Computed values

We ran SevenNet-l3i5 (machine-learned potential) on ordered Mg0.5Cd0.5Al2O4 in F-43m and found that its volume is 10.4 A^3/atom.